DFT results

At the r2SCAN meta-GGA level, Ca<sub>2</sub>Si<sub>3</sub> [P3m1] shows a density of 2.30 g/cm³, an energy above competing phases of 268 meV/atom, a cohesive energy of 3.87 eV/atom and a states at Fermi level of 0.25 per eV per atom.
According to PBEsol, harmonic, Th2(CN2)N2 [P-1] has a lowest optical phonon at Γ (negative if imaginary) by PBEsol of 117 cm⁻¹, a highest phonon at Γ without the LO shift by PBEsol of 1962 cm⁻¹, a lowest phonon among the waves that double the cell (negative if imaginary) by PBEsol of 35 cm⁻¹, a most imaginary phonon (negative, or 0 if there is none) by PBEsol of 0 cm⁻¹, a top of the phonon spectrum by PBEsol of 2034 cm⁻¹ and a mean phonon frequency by PBEsol of 432 cm⁻¹.
At the GGA-PBE level, Zr<sub>3</sub>Pt [Pm-3n] shows a density of 9.59 g/cm³, an energy above competing phases of 6 meV/atom, a cohesive energy of 6.60 eV/atom and a states at Fermi level of 1.29 per eV per atom.
According to HSE06 hybrid DFT, CsCl-type silver monofluoride has a magnetic moment of 0.00 μB/atom.
At the HSE06 hybrid DFT level, Ba<sub>2</sub>NiUO<sub>6</sub> [Fm-3m] shows a largest atomic moment of 1.72 μB, a magnetisation of 0.00 T and a lead of parallel spins over the best other order of 1 meV per magnetic atom.
At the HSE06 hybrid DFT level, CaAu<sub>6</sub>Bi<sub>2</sub> [P3m1] shows a calculated band gap of 0.00 eV.
At the r2SCAN meta-GGA level, Gd2RhIr [Fm-3m] shows a magnetic moment of 3.46 μB/atom.
According to r2SCAN+U, MgVICl3 [P2/m] has a density of 3.29 g/cm³ and an energy above competing phases of 71 meV/atom.